DFT results

Sn4Bi2P(10-11) in R-3m, no. 166, thickness t = 7.4 Å / r²SCAN+rVV10 (remark: doubtful: it includes the strain energy of another functional's geometry) / surface energy: 0.49 J/m²
Pd4Ag3Te in I4/mmm, neutral Ag-on-Te antisite, 32-atom cell / r2SCAN / density of states within about 0.4 eV of the Fermi level: 0.347 states/eV per atom
VWTaC3(11-20) in P3m1, no. 156, thickness t = 7.6 Å / r2SCAN / work function: 4.22 eV
Hf5ZrFeAs2 in Amm2, no. 38 / PET-OMat-S (machine-learned potential) / bulk modulus: 129 GPa
Sc2Pd2Ag in P4/mbm, Fe substituting for Pd, 1 in 12 / HSE06 / density of states within about 0.4 eV of the Fermi level: 0.519 states/eV per atom
1T-PtSe2 in P-3m1, Pb substituting for Pt, 1 in 9 / rev-vdW-DF2 (remark: doubtful: it relaxed to a cell whose proportions differ from the given one's by over 8%) / density of states within about 0.4 eV of the Fermi level: 0.332 states/eV per atom
SrPt2ZnGe(1 0 0) in I-4m2, no. 119, thickness t = 10.8 Å / r2SCAN / density of states within about 0.2 eV of the Fermi level: 0.438 states/eV per atom
Ti3CuZn2 in P4/mmm, no. 123, neutral hydrogen interstitial, supercell size: 24 atoms / r2SCAN / density of states within about 0.4 eV of the Fermi level: 0.988 states/eV per atom
ZrSHBr in R3m, no. 160, 2D form, 4 ML / HSE06+D3(BJ) (remark: doubtful) / ionization potential: 7.30 eV
Zr4InGe in P4/mcc, no. 124, neutral vacancy on the germanium sublattice, 24-atom supercell, elemental reference states / HSE06 (remark: doubtful: it includes the strain energy of another functional's geometry) / defect formation energy: 3.61 eV
In4Al3P3As4 in Cm, no. 8, lead substitutional on indium (site 3 of 4), 1 in every 12 substituted / r²SCAN+rVV10 / calculated widest gap near the Fermi level: 0.255 eV / calculated gap between filled and empty levels: 0.000 eV
Pt4SSe5Te2 in Pm, no. 6, neutral sulfur-on-platinum antisite (next to 4 Se and 2 Te), supercell size: 24 atoms / r²SCAN+D3(BJ) / mean outward shift of the defect site's first shell of neighbours: 0.092 Å / largest shift of a host atom: 0.132 Å
ZrIn6 in Fm-3m, neutral In-on-Zr antisite, 28-atom cell / HSE06 / density of states within about 0.4 eV of the Fermi level: 0.434 states/eV per atom
Zr4Co3NiSi4 in Pm, no. 6 / r2SCAN / density of states within about 0.4 eV of the Fermi level: 0.652 states/eV per atom / energy of mixing from ZrCoSi and ZrNiSi in the Pnma structure: 6.013 meV/atom
La8Pt2Se2Te3S in C2/m, no. 12 / HSE06 (remark: doubtful: it includes the strain energy of another functional's geometry) / energy of mixing from La4PtSeS2 and La4PtSeTe2 in the Imma structure: 40.23 meV/atom
Sc3Co2In4 in P-6, no. 174, iron substitutional on cobalt (6-fold site), 1 in every 6 substituted / PBEsol+DMFT / largest lasting moment of a d shell in the paramagnet: 2.031 μB / largest instantaneous moment of a d shell: 2.354 μB